Simulation summary

We ran r2SCAN+rVV10 on one B atom on free-standing pristine monolayer 1H-WS2 (remark: bonds of the sheet break open; only between two bound sites, not for getting free) and found that its ΔZPE of the barrier for passing through the sheet, from the landing site is -0.03 eV.